Cu2FO4P in C2/c by r²SCAN+U+rVV10 -> net magnetic moment μ 0.00 Bohr magnetons per atom
ErI6Li3 in C2 by r²SCAN+rVV10 (remark: 4f moments left out) -> net magnetic moment μ 0.00 Bohr magnetons per atom